(110)-oriented silicon with hydrogen surface termination outside the reaction site, band of the Si-H stretch of SiH bonded to three Si (3 modes per cell) at the reacting site after the step SiH2Cl2(g) → SiHCl2* + H* (at two bonded surface atoms (bare Si and bare Si)), 1.3 nm² cell by r2SCAN+rVV10 (remark: the product may have lower forms) -> intensity-weighted mean harmonic frequency 2162 cm^-1, anharmonic wavenumber estimated from a Morse potential 2083 cm^-1, harmonic frequency with H replaced by D 1555 cm^-1
(101)-oriented alpha-cristobalite SiO$_{2}$ with 4.9 Q3 Si-OH surface sites per nm², band of the O-H stretch of OH bonded to Si (the higher in wavenumber of 2 such; one mode per cell) at the reacting site before the step O-SiH2I* + H2O → O-SiH2(OH)* + HI (earlier: SiH2I2 binds at O-H and loses I as HI), 1.6 nm² cell by GGA-PBEsol (remark: such values missed their lab check in r2SCAN+rVV10) -> band position (harmonic approximation) 3735 cm^-1